Calculated properties

With r2SCAN meta-GGA, we obtain for Hf2 Nb1 Sn1 (P4/mmm) a density ρ of 11.38 g/cm3, an avg. NN distance rNN of 2.988 Å, a cell length a of 3.603 Å, a c lattice constant of 6.390 Å and an average Sn-site bond length (10 nearest neighbors) of 3.077 Å.
Calculations on LuZrRu2 (Fm-3m) with DFT (PBEsol) yield a density ρ of 11.27 g/cm3, an avg. NN distance rNN of 2.820 Å, a cell length a of 6.511 Å, an average bond length from Lu to its 8 closest atoms of 2.820 Å and an average bond length from Zr to its 8 closest atoms of 2.820 Å.
Calculations on Ba2 Mg2 O1 P2 (P63/mmc) with r2SCAN meta-GGA yield a density ρ of 4.011 g/cm3, an avg. NN distance rNN of 2.470 Å, a cell length a of 4.456 Å, a c lattice constant of 19.32 Å and an average P-site bond length (3 nearest neighbors) of 2.661 Å.
As measured, unstrained NiSi2 (cubic, Fm-3m) has a density of 4.89 g/cm³. With r2SCAN meta-GGA, we obtain for NiSi2 (Fm-3m) (+0.75% biaxial strain in the (110) plane) a density ρ of 4.844 g/cm3, an avg. NN distance rNN of 2.333 Å, a minimum distance from Si to its nearest neighbors of 2.333 Å, a first-shell Si bond distance (max.) of 2.344 Å and a strain perpendicular to the (110) plane of -0.567 %.
Calculations on Ba1 Ni1 Pd1 Si1 (R3m) with r2SCAN meta-GGA yield a density ρ of 6.459 g/cm3, an avg. NN distance rNN of 2.642 Å, a cell length a of 4.170 Å, a c lattice constant of 16.92 Å and an average Si-site bond length (6 nearest neighbors) of 2.449 Å.
In the lab, Ba3 S5 Si1 (Pnma) shows a density of 4.04 g/cm³ (X-ray diffraction). With r2SCAN meta-GGA, we obtain for Ba3 S5 Si1 (I4/mcm) a density ρ of 4.090 g/cm3, an avg. NN distance rNN of 2.597 Å, a cell length a of 8.498 Å, a c lattice constant of 13.50 Å and a d_avg (S site to first-shell neighbours) of 2.788 Å.
With r2SCAN meta-GGA, we obtain for N3 Nb2 V4 (C2) a density ρ of 6.967 g/cm3, an avg. NN distance rNN of 2.007 Å, a cell length a of 5.009 Å, a b lattice parameter of 8.740 Å, a c lattice constant of 4.703 Å and an angle between the a and c axes of the conventional cell of 92.15 deg.
With r2SCAN meta-GGA, we obtain for Ir1 Na1 S2 (R-3m) a density ρ of 5.374 g/cm3, an avg. NN distance rNN of 2.451 Å, a cell length a of 3.634 Å, a c lattice constant of 22.64 Å and an average Na-site bond length (2 nearest neighbors) of 2.617 Å.
With r2SCAN+D3(BJ), we obtain for Sn2TiS3Se3 (P3m1) a density ρ of 4.880 g/cm3, an avg. NN distance rNN of 2.571 Å, a cell length a of 3.665 Å, a c lattice constant of 18.09 Å and an average Ti-site bond length (6 nearest neighbors) of 2.528 Å.
With r2SCAN meta-GGA, we obtain for N3 Ta2 V1 (P-62c) (remark: doubtful: two programs disagree under PBEsol) a density ρ of 11.78 g/cm3.
Calculations on WV2Si6 (C222) with r2SCAN meta-GGA yield a density ρ of 6.535 g/cm3, an avg. NN distance rNN of 2.475 Å, a cell length a of 4.582 Å, a b lattice parameter of 7.910 Å, a c lattice constant of 6.369 Å and an average V-site bond length (10 nearest neighbors) of 2.582 Å.
With r2SCAN meta-GGA, we obtain for As2 Ga4 P1 Sb1 (Pmm2) a density ρ of 5.141 g/cm3, an avg. NN distance rNN of 2.435 Å, a cell length a of 4.053 Å, a b lattice parameter of 8.119 Å, a c lattice constant of 5.706 Å and an average Ga-site bond length (4 nearest neighbors) of 2.483 Å.
Calculations on VCr2Co6Al3 (Immm) with r2SCAN meta-GGA yield a density ρ of 7.091 g/cm3, an avg. NN distance rNN of 2.445 Å, a cell length a of 4.017 Å, a b lattice parameter of 5.702 Å, a c lattice constant of 12.05 Å and an average bond length from Cr to its 8 closest atoms of 2.477 Å.
Measurements on BaSnO3 (cubic, Pm-3m) find a density of 7.23 g/cm³ (calculated from lattice constant). Calculations on barium tin oxide (Pnma) with r2SCAN meta-GGA yield a density ρ of 5.524 g/cm3, an avg. NN distance rNN of 2.093 Å, a cell length a of 13.73 Å, a b lattice parameter of 4.203 Å, a c lattice constant of 6.334 Å and an average bond length from Sn to its 4 closest atoms of 2.017 Å.
With r2SCAN meta-GGA, we obtain for Ag2 Cd1 S4 Zr1 (I-4) a density ρ of 4.606 g/cm3, an avg. NN distance rNN of 2.474 Å, a cell length a of 5.858 Å, a c lattice constant of 11.51 Å and an average Zr-site bond length (4 nearest neighbors) of 2.426 Å.
With r2SCAN meta-GGA, we obtain for Sc3Te (Cmcm) a density ρ of 4.578 g/cm3, an avg. NN distance rNN of 2.945 Å, a cell length a of 3.747 Å, a b lattice parameter of 11.33 Å, a c lattice constant of 8.968 Å and an average Te-site bond length (8 nearest neighbors) of 2.956 Å.